Computed values

When the Al_Hf-Zr_Hf complex in monoclinic HfO2 (P2_1/c) (charge 0, spin 1/2, about C1 symmetry, nucleus: Hf with 7 O at 2.02 to 2.29 Å, 2.29 Å from the atom with the most spin) is calculated with HSE06 (remark: a lower, rearranged state exists; the isotropic part lacks core polarization), the smallest-magnitude principal value of the ¹⁷⁷Hf hyperfine tensor is -14.1 MHz, the ¹⁷⁷Hf HFC principal value Aii (second largest in magnitude) is -14.7 MHz and the hafnium-177 hyperfine interaction tensor eigenvalue farthest from zero is -16.8 MHz.
We ran HSE06 on the F_O-Sc_Hf complex in ordered Hf0.5Zr0.5O2 (Pc) (polar orthorhombic phase, Hf and Zr in alternate (001) planes, charge -1, spin 1/2, on the O site with 2 Hf and 1 Zr at a mean 2.11 Å, about C1 symmetry, nucleus: Hf with 7 O at 2.06 to 2.32 Å, 3.26 Å from the atom with the most spin) (remark: hardly checked against measurements for such a metal; the isotropic part lacks core polarization) and found that its smallest-magnitude principal value of the ¹⁷⁷Hf hyperfine tensor is -7.43 MHz, its ¹⁷⁷Hf HFC principal value Aii (second largest in magnitude) is -12.9 MHz and its hafnium-177 hyperfine interaction tensor eigenvalue farthest from zero is -15.1 MHz.
When F on O's site next to a vacancy of Hf in HfSiO4 (I41/amd) (charge 0, spin 1/2, about C1 symmetry, nucleus: Hf with 8 O at 2.11 to 2.27 Å, 4.17 Å from the atom with the most spin) is calculated with HSE06 (remark: this charge is never the stable one; the isotropic part lacks core polarization), the smallest-magnitude principal value of the ¹⁷⁷Hf hyperfine tensor is -1.06 MHz, the ¹⁷⁷Hf HFC principal value Aii (second largest in magnitude) is -1.43 MHz and the hafnium-177 hyperfine interaction tensor eigenvalue farthest from zero is -1.53 MHz.
When the Hf_Si-Si_N complex in beta-Si3N4 (P6_3/m) (charge 0, spin 1/2, on the N site with 3 Si at a mean 1.74 Å, about C1 symmetry, nucleus: Hf with 4 N at 2.02 to 2.83 Å, part of the defect, 2.68 Å from the atom with the most spin) is calculated with HSE06 (remark: the isotropic part lacks core polarization), the smallest-magnitude principal value of the ¹⁷⁷Hf hyperfine tensor is -3.39 MHz, the ¹⁷⁷Hf HFC principal value Aii (second largest in magnitude) is -16.6 MHz and the hafnium-177 hyperfine interaction tensor eigenvalue farthest from zero is 27.9 MHz.
We ran HSE06 on the Hf_Ge-N_O complex in quartz-type GeO2 (charge +1, spin 1, about C1 symmetry, nucleus: Hf with 4 O at 1.90 to 2.27 Å and 1 N at 2.35 Å, part of the defect, 2.35 Å from the atom with the most spin) (remark: the isotropic part lacks core polarization) and found that its smallest-magnitude principal value of the ¹⁷⁷Hf hyperfine tensor is -13.7 MHz, its ¹⁷⁷Hf HFC principal value Aii (second largest in magnitude) is -13.9 MHz and its hafnium-177 hyperfine interaction tensor eigenvalue farthest from zero is -14.9 MHz.